{"compound": "gas-phase reaction Co(EtCp)2 → Co(cyclo[C(CH2)CHCHCHCH])(EtCp) + CH3", "method": "optB88-vdW//PBE0-D3(BJ)", "remark": "not checked against measurements; a ground state's spin is unsure", "ΔH_rxn at 298 K [kJ mol⁻¹]": 213.3}
{"compound": "anatase (TiO2)", "system": "vanadium-for-Ti substitution", "method": "DD-RSH-CAM", "remark": "less sure for a partly filled d or f shell; this method missed its lab check", "E(+/0) - E_VBM [eV]": 1.94, "E_CBM - E(+/0) [eV]": 2.72, "E(0/-) - E_VBM [eV]": 2.97, "E_CBM - E(0/-) [eV]": 1.69}
{"compound": "Mo(110) with adsorbed MoF5", "method": "RPBE//rev-vdW-DF2", "remark": "the same calculation in rev-vdW-DF2 missed its lab check on binding energies; some starts fell apart, so it may be short-lived", "harmonic Gibbs free energy of adsorption at 10 Pa and 200 °C [eV]": -1.16, "harmonic Gibbs free energy of adsorption at 10 Pa and 300 °C [eV]": -0.86, "harmonic Gibbs free energy of adsorption at 10 Pa and 400 °C [eV]": -0.57}
{"compound": "InGaZnO4 quenched into the amorphous state at 270 K ps⁻¹", "system": "In atom (bonded to 5 O at 2.02 to 2.24 Å), undefected host, quenched structure no. 2", "method": "LAK on r2SCAN geometries", "remark": "such values missed their lab check, which had only other elements; a learned potential made the glass", "¹¹⁵In quadrupolar coupling constant C_Q [MHz]": 137}
{"compound": "interstitially incorporated Mo in amorphous HfAl2O5", "system": "q = +2 e, Fermi level in mid-gap, arithmetic mean over the global-minimum sites of the cells", "method": "r2SCAN+rVV10 on r2SCAN geometries", "remark": "not checked against measurements; a learned potential made the glass; the glass settled further in some cells", "E_sol (ref. bulk Mo) [eV]": 2.13, "solution energy relative to a free molybdenum atom [eV]": -3.85}
{"compound": "monoclinic ZrO2", "space_group": "P21/c, monoclinic", "system": "vacant Zr lattice site, charge state -4, free-carrier scattering neglected, defect concentration 1 × 10²⁰ cm⁻³, directionally averaged", "method": "HSE06 (partly with r2SCAN force constants) + T-matrix and Boltzmann transport", "remark": "the same calculation in r2SCAN missed its lab check on dopants that give free carriers; the defect's scattering is probably a little low; the change in the bonds probably reaches beyond the atoms calculated; the host's anharmonic force constants fit less well than usual; a lower structure may have been missed; this charge state may not be the stable one", "LTC at 300 K with a 20 nm boundary MFP [W/(m·K)]": 3.88, "LTC at 300 K with a 100 nm boundary MFP [W/(m·K)]": 5.04, "LTC at 300 K with a 1000 nm boundary MFP [W/(m·K)]": 6.41}
{"compound": "Co substituting for Al at the Σ3 (112)[1-10] symmetric tilt grain boundary in CsCl-type RuAl", "system": "solute coverage of 2.29 nm⁻²", "method": "r2SCAN", "d_min(Co-Ru) [Å]": 2.53, "d_min(Co-Al) [Å]": 2.99, "Q_Bader of solute Co [e]": 0.24, "expansion normal to the boundary relative to the clean boundary [Å]": 0.00}
{"compound": "SiBr surface species on a NbSi2(10-12) slab with silicon termination", "method": "r2SCAN+rVV10//rev-vdW-DF2", "remark": "the same calculation in rev-vdW-DF2 missed its lab check", "formation energy relative to SiH4(g), HBr(g) and H2(g) [eV]": -1.74}